Nb2TaMo3W3 (Cm) was studied in r²SCAN, where its density of states within about 0.4 eV of the Fermi level equals 0.468 states/eV per atom and its energy of mixing from Nb2TaW6 and Nb2TaMo6 in the C2/m structure equals -1.492 meV/atom.
the (10-10) MgScGa surface (P-62m) (film 12.0 angstroms in thickness) was studied in r²SCAN+D3(BJ)-ATM, where its surface energy equals 1.6 J/m².